First-principles data

Calculations on the B_{Al} defect (site 3 of 3) in gallium aluminum phosphide GaAl5P6 [P-4m2, #115] (1 out of 20) with PBEsol yield a calculated max. energy gap near EF of 1.330 eV and a calculated energy gap between occupied and unoccupied states of 1.330 eV.